With r2SCAN+rVV10, we obtain for a single In adatom on monolayer MoSe2 (remark: this method missed its lab check on barriers; the program warned about an electronic state) a lowest-barrier direction's hop activation energy of 0.097 eV. With RPBE, we obtain for a single W adatom on Al(111) with Ag in a quarter of its top layer (remark: not checked against measurements; the adatom is metastable, as it's lower once it enters or rearranges the surface; functionals disagree on its spin; the added element's arrangement is assumed) a lowest-barrier direction's hop activation energy of 0.327 eV and a surface exchange barrier of 0.333 eV. With RPBE, we obtain for a single O adatom on the Nb(100) surface (remark: the same calculation in r2SCAN+rVV10 missed its lab check on barriers) a lowest-barrier direction's hop activation energy of 0.355 eV. Calculations on a single Zn adatom on the W(211) surface with r2SCAN+rVV10 (remark: this method missed its lab check on barriers; the program warned about an electronic state; the slab's magnetism may be an artefact) yield a lowest-barrier direction's hop activation energy of 0.346 eV and an E_a for hopping along the second-fastest diffusion direction of 1.000 eV. Calculations on a single tin adatom on a bare TaC(100) surface with r2SCAN+rVV10 (remark: this method missed its lab check on barriers) yield a lowest-barrier direction's hop activation energy of 0.589 eV.